Computed values

reaction in water of the OH⁻ anion with the silicon nitride model compound Si(OH)<sub>3</sub>-NHSiH<sub>3</sub> to break the Si–N bond, 4 added explicit waters, c(etchant) = 1 mol/L, associative path instead of the lowest path located by ωB97M-V/C-PCM//B3LYP-D4 (remark: this method missed its lab check; ωB97M-V's Si-N barriers are far below those from measured etch rates) -> overall free-energy barrier ΔG‡ (25 °C, largest climb from the reactants or any earlier minimum) 68.3 kJ/mol
cubic equiatomic iron-cobalt in No. 221, tensile axis ∥ [111], all other σ<sub>ij</sub> = 0 by RPBE (remark: past the first instability in PBEsol) -> true tensile stress σ at ε = 35% 24.6 GPa
N_O defect near the interface of SiO<sub>2</sub> with the polar faces of GaN, Ga-face (0001) GaN/a-SiO<sub>2</sub> interface 1, site 1.3 Å into the SiO<sub>2</sub>, bonded to 1 Ga + 1 Si by TASK (remark: one site in one model; the same calculation in HSE06 missed its lab check) -> effective correlation energy U (negative for negative-U behavior), charge state 0 0.68 eV
4H-silicon carbide, C<sub>Si</sub>-V<sub>Si</sub> complex, hexagonal and quasi-cubic Si sites, net spin 0 μB at charge 0 and 1 μB at charge -1, metastable configuration at charge -1 by HSE (remark: the spin is unsure; may be a broken-symmetry spin state; such barriers missed their lab check, and real ones can be far lower) -> electron capture barrier from Marcus theory (initial charge state 0) 1.24 eV, Marcus activation energy for hole capture by the defect in charge state -1 1.28 eV
the gas-phase protolysis Ti(NH2)I3 + NH3 → Ti(NH2)2I2 + HI by ωB97X-D3(BJ) -> Ti-N distance (new bond, first product) 1.84 angstrom, Mayer bond order of the first product's new titanium–nitrogen bond 1.29, Hirshfeld charge of Ti in the first product 0.40 e, r(H–I) for the bond formed in the second product 1.61 angstrom, H-I Mayer BO (bond formed, product 2) 0.99
InGaZnO<sub>4</sub> with an amorphous structure, In atom (neighbours O at 2.06, 2.18, 2.20, 2.21, 2.27 and 2.32 Å; nearest metal Ga at 3.08 Å; 6.27 Å from the defect) at an O vacancy holding one H (charge 0; as H on metal; the missing O was bonded to 3 In and 1 Zn; nearest metals Zn at 1.8 Å, In at 2.2 Å, In at 2.4 Å, In at 2.4 Å and Ga at 3.7 Å) by r²SCAN (remark: not checked against measurements; a learned potential made the glass; it may ionize in a larger cell; this method's Ga and In couplings were 30 to 70% too small in two measured radicals; the isotropic part lacks core polarization; this form is never the stable one in HSE06) -> isotropic ¹¹⁵In HFCC 132 MHz, ¹¹⁵In hyperfine interaction along the principal axis of weakest coupling 128 MHz, ¹¹⁵In hyperfine coupling tensor principal component (intermediate in magnitude) 129 MHz, ¹¹⁵In hyperfine coupling tensor principal component (largest in magnitude) 138 MHz
lone C ad-atom on Zr(0001) by GGA-PBEsol (remark: not checked against measurements; the adatom is metastable, as it's lower once it enters or rearranges the surface) -> adatom binding energy relative to the free atom (negative = bound) -8.794 eV
In-site-doped InSb (F-43m) with 2.3×10²⁰ Si atoms per cm³ (1.56% of that sublattice), ordered doping with neutral centers, lattice parameters constrained to undoped r2SCAN+rVV10 values, excluding spin-orbit coupling by TASK on r2SCAN geometries (remark: the same calculation in HSE06 missed its lab check; the sampled k-points may miss some valleys) -> absorption-edge upshift ΔE (undoped host + jellium, same electron concentration n) 0.956 eV, optical effective mass of the undoped host with the same number of electrons added in a jellium background 0.175 mₑ, unscreened plasma frequency of the undoped host with the same number of electrons in a jellium background 1.33 eV
α-cristobalite SiO2(101) with 4.9 single silanols per nm², band of the O-H stretch of OH bonded to Si (one mode per cell) at the reacting site after the step Ge-O-H* + HfCl4 → Ge-O-HfCl3* + HCl (earlier: GeCl4 binds at O-H and loses Cl as HCl, then H2O replaces the grafted group's Cl with OH, releasing HCl (three times)), 1.6 nm² cell by rev-vdW-DF2 (remark: such values missed their lab check in r2SCAN+rVV10; the product may have lower forms) -> harmonic vibrational frequency 3681 cm^-1
Si(111) surface with each outermost Si atom capped by one F atom, Cl atom (in Cl3Zr; bonded to Zr; one of 3 alike) of reacted ZrCl4 (split into Cl3FZr (with F from the slab, on F) and Cl (on Si)), surface coverage 0.87 nm⁻² by r2SCAN ΔSCF on r2SCAN+rVV10 geometries (remark: its lab check passed, but had no case like this; an idealized termination; other products may be lower) -> Cl 2p3/2 core-level binding energy (CLBE, from the surface's pre-adsorption vacuum level, aligned to one measured peak) 205.04 eV
gaseous TaEtCl, name: chloro(ethyl)tantalum by binary-encounter-Bethe (BEB) theory on G0W0 levels//ωB97X-D3(BJ) (remark: not checked against measurements; a ground state's spin is unsure) -> k<sub>iz</sub> (Maxwellian, T<sub>e</sub> = 2 eV) 1.4e-15 m³/s, k<sub>iz</sub> (Maxwellian, T<sub>e</sub> = 3 eV) 7.5e-15 m³/s, k<sub>iz</sub> (Maxwellian, T<sub>e</sub> = 5 eV) 3.4e-14 m³/s, k<sub>iz</sub> (Maxwellian, T<sub>e</sub> = 10 eV) 1.4e-13 m³/s
gaseous MoCpMe, name: (cyclopentadienyl)(methyl)molybdenum by G0W0@ωB97X-D3(BJ)//ωB97X-D3(BJ) (remark: not checked against measurements) -> ionisation energy of occupied level 7, counted from the highest, degenerate levels grouped 9.7 eV, ionisation energy of occupied level 8, counted from the highest, degenerate levels grouped 9.9 eV, ionisation energy of occupied level 9, counted from the highest, degenerate levels grouped 13.1 eV, ionisation energy of occupied level 10, counted from the highest, degenerate levels grouped 13.3 eV, ionisation energy of occupied level 11, counted from the highest, degenerate levels grouped 13.3 eV, ionisation energy of occupied level 12, counted from the highest, degenerate levels grouped 14.1 eV
RhO(hfac) on Rh(100), hfac: hexafluoroacetylacetonate by rev-vdW-DF2 (remark: this method missed its lab check) -> formation energy relative to Rh(s), H<sub>2</sub>O(g), CH<sub>4</sub>(g), HF(g) and H<sub>2</sub>(g) 8.83 eV
corundum (alumina), Hf<sub>Al</sub>-Zr<sub>Al</sub> complex, charge -1, spin 1/2, about C1 symmetry, nucleus: Zr with 6 O at 2.08 to 2.23 Å, part of the defect and with the most spin by PBEsol on HSE06 geometries (remark: hardly checked against measurements for such a metal; much of the isotropic part may be the PAW potential's error; the isotropic part is numerically unsure by about 3 MHz; the orbital term is left out, and may be large; the isotropic part lacks core polarization) -> a<sub>iso</sub>(⁹¹Zr) 23.6 MHz
wurtzite AlN in P63mc, Li on Al's site, charge -1, spin 1/2, about C3v symmetry, nucleus: N with 3 Al at 1.82 to 1.85 Å and 1 Li at 1.95 Å, 3.34 Å from the atom with the most spin, mean of 3 alike by DD-PBE0 on HSE06 geometries -> isotropic ¹⁴N hfcc 2.67 MHz, nitrogen-14 anisotropic hyperfine parameter (A∥ − a)/2 1.85 MHz, site spin magnetisation (Voronoi-cell integration) 0.034 electrons
bare zinc-blende ZnS(110), O atom (bonded to H and C, and to Zn of the surface; donating an H bond to S) of intact adsorbed MeOH, surface coverage 0.82 nm⁻² by r2SCAN+rVV10 -> oxygen–hydrogen bond length 0.97 angstrom, oxygen–carbon bond length 1.44 angstrom, adsorbate–substrate bond distance d(O–Zn) 2.08 angstrom, H···S distance of the donated hydrogen bond 2.48 angstrom, vertical offset Δz from the highest non-H atom of the pre-adsorption surface 1.3 angstrom
subsurface H interstitial in RuAl(110) (Al/Ru termination), 1.3 hydrogen atoms per nm², in the most stable of the sites lying up to 2.15 Å under the surface by BEEF-vdW on rescaled rev-vdW-DF2 geometries (remark: the same calculation in rev-vdW-DF2 missed its lab check on pure metals) -> incorporation energy of H with μ_H = ½ E(H<sub>2</sub>) (gas-phase molecule, negative if exothermic) 0.54 eV, energy referenced to hydrogen adsorbed on the surface 1.03 eV
polar orthorhombic (Pca21) HfO<sub>2</sub> with La on 6.25% of the cation sites and Ta on 6.25% of the cation sites, ε<sub>xx</sub> = ε<sub>yy</sub> = -2% referred to the polar phase's (001) plane, this phase's own lowest-energy orientation, one SQS realization, Hf<sub>28</sub>La<sub>2</sub>Ta<sub>2</sub>O<sub>64</sub> by DFT-LDA (remark: not checked against measurements) -> relative energy (polar Pca2_1 film = 0) -23.6 meV per formula unit
bare Ta(110), C atom (in C3H7O; bonded to H, O and 2 C) of reacted iPrOH (split into C3H7O (on Ta) and H (on Ta)), coverage 0.81 per nm² by PBEsol ΔSCF on r2SCAN+rVV10 geometries (remark: other products may be lower) -> BE(C 1s) relative to the Fermi edge with single-line experimental calibration 286.39 eV
amorphous GeSe, reaction Ge-Ge + CH3OH → Ge-OCH3 + H-Ge of one molecule with one Ge-Ge bond, at one 2.72 Å bond picked as typical, with the attacked Ge bonded to 2 Se and 1 Ge, and the leaving Ge to 2 Se and 2 Ge at angles of 114°, 115° and 127° to the bond by r2SCAN on r2SCAN+rVV10 geometries (remark: not checked against measurements; a learned potential made the glass; includes a lasting rearrangement of the glass) -> pre-reactive complex energy relative to the separated reactants (free molecule and empty glass) 0.96 eV
Sb-site-doped InSb (F-43m) with 4.5×10²⁰ Se atoms per cm³ (3.12% of that sublattice), ordered doping with neutral centers, lattice parameters constrained to undoped r2SCAN+rVV10 values, excluding spin-orbit coupling by r²SCAN (remark: not checked against measurements) -> ratio of free-electron concentration to dopant concentration 1
rock salt Al0.75Sc0.25N with P on 2.08% of the anion sites, fully relaxed, single Al<sub>36</sub>Sc<sub>12</sub>PN<sub>47</sub> SQS by GGA-PBEsol (remark: the same calculation in HSE06 missed its lab check) -> computed bandgap energy (counting any defect levels) 1.47 eV
clean (111) surface of platinum, surface Pt atom (bonded to H and 9 Pt, and to Si of the adsorbate; 0.1 Å above the adsorbate-free surface's top heavy atom; one of 2 alike) beside reacted SiH4 (split into SiH (on Pt) and 3 × H (on Pt)), surface coverage 0.94 nm⁻² by r2SCAN+rVV10 (remark: other products may be lower) -> platinum–hydrogen bond length 1.84 angstrom, minimum bond distance r<sub>min</sub>(Pt–Pt) 2.79 angstrom, max. Pt-Pt bond distance 2.87 angstrom, Pt–Si bond length to the adsorbate 2.28 angstrom
reaction Ni(cyclo[C(CHCH3)CHCHCHCH])(EtCp)* → Ni(EtCp)* + cyclo[C(CHCH3)CHCHCHCH]* on Al-terminated NiAl(100) by RPBE//rev-vdW-DF2 (remark: a bond is so stretched that an adsorbate may be little more than its pieces) -> activation energy from the adsorbed reactant 0.64 eV